Calculated properties

[r²SCAN+rVV10] hcp Tl(10-11)/hexagonal CdS(10-10) interface: shortest nearest-neighbour distance across the interface = 2.88 Å, interface dipole (ID) = -1.22 eV
[HSE06+SOC] junction between In0.125Ga0.875As and In0.375Al0.625As0.9375P0.0625, coherently strained to (001)-oriented GaAs: conduction band offset ΔEc (positive if lower in In0.125Ga0.875As) = 0.360 eV, valence band offset ΔEv (positive if lower in In0.375Al0.625As0.9375P0.0625) = 0.291 eV, computed bandgap of In0.125Ga0.875As = 1.09 eV, computed bandgap of In0.375Al0.625As0.9375P0.0625 = 1.74 eV
[HSE06+SOC] Ge/In0.25Al0.75As0.75P0.25 on Ge(110): valence band offset ΔEv (positive if lower in In0.25Al0.75As0.75P0.25) = 1.05 eV, computed bandgap of Ge = 0.716 eV, computed bandgap of In0.25Al0.75As0.75P0.25 = 1.81 eV
[r²SCAN+rVV10] InSe(0001) [P63/mmc]/cubic InP(111)B interface: ideal work of separation (W_sep) = 0.350 J m⁻², shortest nearest-neighbour distance across the interface = 2.68 Å, interface dipole (ID) = -0.270 eV
[r²SCAN+rVV10 with HSE06 band edges] tetragonal TaO2(100) contact on rhombohedral AlF3(0001), fit 3 (remark: this method failed a lab check: a barrier's change between two metals on one substrate): electron Schottky barrier = 3.78 eV, hole Schottky barrier = 6.97 eV
[r²SCAN+rVV10] Fe(110) on MgO(001) (rock salt structure): interfacial separation = 2.49 Å
[r²SCAN+rVV10] monoclinic ZnV2O6(001)/rhombohedral BaGeF6(01-12) interface: ideal work of separation (W_sep) = 0.799 J m⁻², shortest nearest-neighbour distance across the interface = 1.87 Å, interface dipole (ID) = 0.204 eV
[r²SCAN] Au3Pt gate on a-Al2O3 (remark: a learned potential made the glass): work function of the metal surface exposed by separating the interface = 5.32 eV, unrelaxed work of adhesion = 0.669 J m⁻²
[an estimate of the branch point (r²SCAN)] MgZnS2 (Pna21, orthorhombic): E_CNL − EV = 2.04 eV
[r²SCAN+rVV10] Pm-3m MgAg(100) on P21/m PbTi3O7(001): shortest nearest-neighbour distance across the interface = 1.95 Å, interface dipole (ID) = -0.948 eV
[r²SCAN+rVV10] monolayer WS2 stacked on monolayer ZrSe3: interlayer binding energy = 17.1 meV Å⁻², interlayer spacing = 3.47 Å, interfacial dipole shift = 0.0712 eV
[r²SCAN+rVV10] P63/mmc C(0001) on P4/nmm ZrSiSe(001): ideal work of separation (W_sep) = 0.335 J m⁻², shortest nearest-neighbour distance across the interface = 3.52 Å, junction contact potential = -0.597 eV
[r²SCAN+rVV10] cubic TaC(100)/bcc W(100) interface: ideal work of separation (W_sep) = 6.53 J m⁻², shortest nearest-neighbour distance across the interface = 2.07 Å, junction contact potential = -0.579 eV
[r²SCAN+rVV10 with HSE06 band edges] I-4 ZnGa2Se4(100) on Fd-3m Si(100): valence band offset ΔEv (positive if lower in Si) = -0.568 eV, conduction band offset ΔEc (positive if lower in Si) = 0.745 eV
[r²SCAN+rVV10 with HSE06 band edges] Pm-3m KMgF3(100) on Fd-3m Si(100), fit 2: valence band offset ΔEv (positive if lower in Si) = -4.83 eV, conduction band offset ΔEc (positive if lower in Si) = 3.86 eV
[HSE06+SOC] junction between GaN and In0.125Ga0.875N, coherently strained to (0001)-oriented Al0.5Ga0.5N: conduction band offset ΔEc (positive if lower in GaN) = -0.385 eV, computed bandgap of GaN = 3.29 eV, computed bandgap of In0.125Ga0.875N = 2.74 eV